Calculated properties

A (010)-oriented surface of LaCoC (P2₁/c) (9.3 Å film) was studied in r2SCAN+rVV10, where its work function equals 2.62 eV.